Compound & Case & Theory & Remark & Valence band maximum below the vacuum level [eV] \\
\hline
SnSe$_{2}$ & nanosheet, under an in-plane biaxial strain of -1.5% & DFT-PBE & - & 5.90 \\
LaLuGeI2 & sheet, -1.2% biaxial strain in its plane & DFT-PBE & doubtful & 4.43 \\
VTe$_{2}$ & nanosheet & DFT-PBE & - & 5.10 \\
CdPbO$_{2}$ & nanosheet, under an in-plane biaxial strain of +2% & MS2 & doubtful & 3.96 \\
PbO & sheet, +2.4% uniaxial strain in its plane, at right angles to a shortest lattice vector, other dimensions held & HSE03 & - & 5.31 \\
WS$_{2}$ & nanosheet & DFT-HSE06 & - & 6.24 \\
PdSe2 & sheet & DFT-r2SCAN & - & 5.60 \\
SbVC$_{2}$ & nanosheet & rev-vdW-DF2 & doubtful & 6.10 \\
MgSnS2 & sheet, +4% uniaxial strain along a shortest lattice vector & DFT-PBE & doubtful & 6.17 \\
GeS & nanosheet, at the lattice parameters of GeSe & rev-vdW-DF2 & - & 5.42 \\
BiSb3Te6 & sheet, +0.5% biaxial strain in its plane & DFT-PBEsol & - & 5.08 \\
BiInSe$_{3}$ & nanosheet & DFT-r2SCAN & - & 6.03 \\
HfSTe & nanosheet, under an in-plane biaxial strain of +0.5% & DFT-HSE06 & doubtful & 4.78 \\
V2MoO8 & sheet, +0.5% uniaxial strain along a shortest lattice vector & DFT-PBEsol & doubtful & 8.23 \\
Ga₄TeSeS₂ & ultrathin sheet, +4% biaxial strain in its plane & r²SCAN+D3(BJ) & doubtful & 6.17 \\
WMoO$_{6}$ & nanosheet & DFT (LDA) & doubtful & 8.48 \\